Simulation summary

formula; system; theory; remark; core-level Ir 4f7/2 binding energy (from the Fermi level, calibrated to one measured line) [eV]; core-level Ir 4f7/2 binding-energy shift (relative to the substrate's own line) [eV]
adsorbate-free Ir(111); "surface Ir atom (bonded to H and 9 Ir, and to C of the adsorbate; level with the adsorbate-free surface's top heavy atom) beside intact adsorbed CoCp2, areal coverage of 0.98 per square nanometer"; PBEsol ΔSCF on r2SCAN+rVV10 geometries; "its lab check passed, but had no case like this; partly dissociated, with a bond stretched by over 18%"; 60.60; -0.21